CdMgSTe (#160); hybrid DFT (HSE06); computed electronic band gap: 1.2 eV
CdSn5Te5S (Cm); hybrid DFT (HSE06); computed electronic band gap: 0.5 eV
U₂PN₂ (#164); TASK; computed electronic band gap: 0.0 eV
ordered Cd₀.₅Hg₀.₅O (#59); r2SCAN+rVV10; computed electronic band gap: 0.0 eV
Ti2RhSi2 (P4/mbm); hybrid DFT (HSE06); computed electronic band gap: 0.0 eV
Cr₃C (010) (#62), 9.9 Å thick; HSE12s; computed electronic band gap: 0.0 eV
Nb2WMo6 (C2/m), (001) surface, 9.8 Å film; hybrid DFT (HSE06); computed electronic band gap: 0.0 eV
ordered Hg₀.₅Zn₀.₅Se (010) (#8), 8.3 Å thick; HISS; computed electronic band gap: 2.2 eV